DFT results

1. the second intermediate in the aqueous oxidation of the In-P bond of In(OH)2(H2O)-PH2 (a cluster model of InP) by H2O2, 4 further explicit waters, etchant at 1 mol/L, multistep oxidation; at this point: with the bond whole and no new group other than water on the metal after the oxidant has split: ωB97M-V/SMD//B3LYP-D4 WBI(In–P_leaving) 0.51, IAO charge on the central In atom 1.45 e, IAO partial charge of the leaving phosphorus atom 0.75 e